Calculated properties

Task: estimate the DFT-r2SCAN result for Cr substituting for Pt at the unstable stacking fault for 1/6[11-2] slip on (111) in cubic Pt (space group Fm-3m, No. 225) (remark: this method probably overstates the magnetism).
Answer: m_Cr at the fault-plane nearest site 3.03 Bohr magnetons and m_Cr away from the fault (bulk-like site) 2.95 Bohr magnetons